DFT-PBEsol predicts that Ag3VTe4 (P-43m) (remark: doubtful) has an average high-frequency dielectric constant of 9.390 and an isotropically averaged refractive index n(λ → ∞) of 3.064.
DFT-PBEsol gives LuMoO4I (C2/m) (remark: doubtful) an average high-frequency dielectric constant of 4.957 and an isotropically averaged refractive index n(λ → ∞) of 2.227.
r2SCAN+D4 gives KRbCdZn$_2$Se$_4$ (Cm) (constrained to the KRbMgZn$_2$Se$_4$ lattice) an average high-frequency dielectric constant of 5.129 and an isotropically averaged refractive index n(λ → ∞) of 2.265.
DFT (LDA) predicts that zinc-blende AlP (F-43m) has an average high-frequency dielectric constant of 8.414, an isotropically averaged refractive index n(λ → ∞) of 2.901 and a double refraction (n$_e$ − n$_o$) of 0.000. Measurements on it find an electronic permittivity of 7.5 (sphalerite, derived from refractive index measurements) and a refractive index of 3 (zincblende, 300 K).
r2SCAN+D3(BJ)-ATM predicts that CsAlBiH (P3m1) (remark: doubtful) has an average high-frequency dielectric constant of 8.139 and an isotropically averaged refractive index n(λ → ∞) of 2.853.
DFT-r2SCAN gives chalcopyrite BeSiAs$_2$ an average high-frequency dielectric constant of 9.632 and an isotropically averaged refractive index n(λ → ∞) of 3.103.
DFT-r2SCAN gives Rb$_2$LaBiTe$_3$S (Pm) an average high-frequency dielectric constant of 6.578 and an isotropically averaged refractive index n(λ → ∞) of 2.565.
r2SCAN+D3(BJ) predicts that Ba3Sn2O7 (Cmmm) (+1% biaxial strain in the (001) plane) has an average high-frequency dielectric constant of 4.070 and an isotropically averaged refractive index n(λ → ∞) of 2.017.
r2SCAN+D3(BJ)-ATM predicts that CsNa$_2$F$_3$ (Immm) has an average high-frequency dielectric constant of 2.072 and an isotropically averaged refractive index n(λ → ∞) of 1.440.
DFT-PBEsol gives LiCdInSe$_3$ (Cm) ((001)-plane biaxial strain: +1.2%) (remark: doubtful) an average high-frequency dielectric constant of 6.698 and an isotropically averaged refractive index n(λ → ∞) of 2.588.
DFT-r2SCAN predicts that BaInSb (Cmc2$_1$) (remark: doubtful) has an average high-frequency dielectric constant of 12.93 and an isotropically averaged refractive index n(λ → ∞) of 3.596.
GAM gives BiYF6 (Fm-3m) an average high-frequency dielectric constant of 2.183, an isotropically averaged refractive index n(λ → ∞) of 1.477 and a double refraction (n$_e$ − n$_o$) of 0.000.